DFT results

ordered Na0.75Li0.25O (space group No. 38)
functional: r²SCAN
enthalpy of mixing ΔH_mix from the P42/mnm end members LiO and NaO: 24.74 meV/atom

NaLiO2 (space group Cmmm)
functional: HSE
remark: doubtful: the cell and its end members may not have kept one structure
enthalpy of mixing ΔH_mix from the P42/mnm end members LiO and NaO: 21.25 meV/atom